Q: What does r²SCAN give for interstitial Hf in monoclinic HfO2 [P21/c] (net spin 0 μB at charge 0 and 1 μB at charge -1) (remark: from an extrapolated curve; such values missed their lab check)?
A: The Franck–Condon relaxation energy in charge state -1 after a vertical transition from charge state 0 is 1.01 eV.

Task: estimate the HSE result for Au_{i} in β-silicon nitride (net spin 1 μB at charge 0 and 0 μB at charge -1) (remark: such values missed their lab check).
Answer: Franck–Condon relaxation energy in charge state 0 after a vertical transition from charge state -1 0.84 eV, HR factor, q = 0, starting at the q = -1 geometry 13, ħω_eff, charge state q = 0, along the 0/-1 configuration coordinate 58 meV, Franck–Condon relaxation energy in charge state -1 after a vertical transition from charge state 0 0.86 eV, HR factor, q = -1, starting at the q = 0 geometry 13 and ħω_eff, charge state q = -1, along the 0/-1 configuration coordinate 59 meV